Calculated properties

HSEsol run on Ba2UCoO6 (Fm-3m), W substituting for U, 1 in 4 finished: net spin moment of the cell = 12 μB, largest spin moment on one atom = 2.640 μB
MACE-MPA-0+D3(BJ) (machine-learned potential) run on InBiO4 (P2/c), Ga substituting for In, 1 in 4 finished: substitution energy = -0.2 eV
r2SCAN run on Y₃Pd₂Al₇ (R3̄m, #166), Cd_Pd center, substitution level 1/8 finished: density of states within about 0.4 eV of the Fermi level = 0.434 states/eV per atom
PET-OMat-S (machine-learned potential) run on Ni₂Zn₃Ge (Fd3̄m, #227), Mn_Ni center, substitution level 1/8 finished: substitution energy = 0.7 eV
r2SCAN run on Au₅Ag₄ (I4/mmm, #139), (100)-oriented surface, 4.3 Å thick film finished: surface energy = 1.2 J/m2
PBEsol run on BaCa₂Ni₃Sn₃Ge₆ (Fmm2, #42) finished: energy of formation = -0.5 eV/atom
optB86b-vdW run on Ta3V8Au (P3m1), neutral Ta vacancy (next to 1 Au, 3 Ta and 12 V), 36-atom cell, from the pure elements (remark: doubtful: it includes the strain energy of another functional's geometry) finished: defect formation energy = 5.1 eV
r2SCAN+rVV10 run on CrGaSe3 (Cmc21), sheet, 2 layers finished: net moment = 0.6 μB/atom
PBEsol run on PuOs₂Si₂ (I4/mmm, #139), (100)-oriented surface, 4.1 Å thick film (remark: doubtful: the result may have an error that comes from the set-up or the analysis) finished: largest spin moment on one atom = 4.583 μB
r2SCAN run on Rb₂CaNiF₆ (Fm3̄m, #225), Ga_Ni center, substitution level 1/4 finished: net spin moment of the cell = 5 μB, largest spin moment on one atom = 1.518 μB
HSE12 run on Au₅AgSb (P4/mmm, #123) finished: density of states within about 0.4 eV of the Fermi level = 0.286 states/eV per atom
r2SCAN+D3(BJ)+SOC run on LaAg3Zn2 (P63/mmc), Zr substituting for La, 1 in 6 finished: density of states within about 0.4 eV of the Fermi level = 0.434 states/eV per atom
PBEsol run on Ir2Pt2Ni (C2/m) finished: mean distance from Ir to its 12 nearest neighbours = 2.705 Å, mean distance from Pt to its 12 nearest neighbours = 2.713 Å
r2SCAN run on CsAgZrF₆ (P312, #149), neutral V_F center, 54-atom cell, chemical potentials of the pure elements finished: defect formation energy = 5.5 eV
HISS+SOC run on SrLaSi₄ (I4̄m2, #119) finished: density of states within about 0.2 eV of the Fermi level = 0.235 states/eV per atom
MACE-MPA-0 (machine-learned potential) run on potassium hydride (Fm3̄m, #225), neutral Kᵢ center, supercell of 32 atoms, under hydrogen-rich conditions finished: defect formation energy = 1.9 eV
HSE06 run on Ta₄Nb₅W (Amm2, #38) finished: density of states within about 0.4 eV of the Fermi level = 1.051 states/eV per atom, energy of mixing from Ta2W3 and Ta2Nb3 in the I4/mmm structure = 6.507 meV/atom
PBEsol run on Pt₈Cu (I4/mmm, #139), Ni_Pt center (next to 2 Cu and 10 Pt), with 4.17% nickel finished: lattice constant a = 8.202 Å, lattice constant c = 3.885 Å, mean distance from the doped site to its 12 nearest neighbours = 2.699 Å, change in volume per atom = -0.994 %
PBEsol run on Ca₂LaYAg₂Te₆ (C2/m, #12) finished: mean electron mass = 0.78 m_e
HSE06+D3(BJ) run on HfZrSe₂Te₂ (P3m1, #156), neutral V_Zr center (site 1 of 2), 48-atom cell, chemical potentials of the pure elements (remark: doubtful: it includes the strain energy of another functional's geometry) finished: defect formation energy = 5.8 eV
HSE06 run on NaHg₂GaO₄ (I4̄2m, #121) finished: volume = 15 Å³/atom
HSE06 run on Ga₅AlN₆ (Pmm2, #25), Hg_Ga center (site 1 of 3), substitution level 1/20 finished: calculated widest gap near the Fermi level = 2.221 eV, calculated gap between filled and empty levels = 0.000 eV
r2SCAN run on SnZnCrSe4 (Imma), Ge substituting for Sn, 1 in 4 finished: substitution energy = 0.3 eV
WC+SOC run on Y₅AgIn₄ (P4/mmm, #123) finished: density of states within about 0.2 eV of the Fermi level = 0.738 states/eV per atom
r2SCAN run on Cu3Au-type PdCu₃, Cr_Pd center, substitution level 1/8 finished: lattice constant a = 3.674 Å, mean distance from the doped site to its 12 nearest neighbours = 2.596 Å, change in volume per atom = 0.141 %
TM run on PdAl₂ (Fm3̄m, #225) (remark: doubtful) finished: density of states within about 0.4 eV of the Fermi level = 0.349 states/eV per atom
r2SCAN run on RbCrSnSe₄ (Pm, #6), Bi_Sn center, substitution level 1/4 finished: net spin moment of the cell = 11 μB, largest spin moment on one atom = 3.007 μB
r2SCAN run on Fr₂NaAlCl₆ (Fm3̄m, #225), Pb_Na center, substitution level 1/4 finished: lattice constant a = 10.52 Å, mean distance from the doped site to its 6 nearest neighbours = 2.944 Å, change in volume per atom = 3.461 %
PBEsol run on La2YCu3O6 (C2/m) finished: volume = 17 Å³/atom
HISS run on Ni₄Zn, (110) slab, approximately 12 Å thick, {210} in cubic notation finished: calculated band gap = 0.0 eV
r2SCAN run on Sc₅CO₅ (C2/m, #12), (100)-oriented surface, 14.2 Å thick film finished: mean distance to the nearest neighbour = 2.119 Å, distance between the film's outermost nuclei = 12.71 Å, shortest distance between two atoms = 2.045 Å
r2SCAN run on MgZnCdHgTe₄ (I4̄, #82) finished: calculated band gap = 1.2 eV